formula  case  functional  ²⁷Al nuclear quadrupole coupling constant (NQCC) [MHz]  Voronoi atomic spin population ρ [electrons]
alpha-alumina  ruthenium substituting for aluminum ($\mathrm{Ru_{Al}}$), charge +1, spin 1, about C1 symmetry, nucleus: Al with 6 O at 1.83 to 2.00 Å, 2.85 Å from the atom with the most spin  DD-PBE0 on HSE06 geometries  -2.43  0.001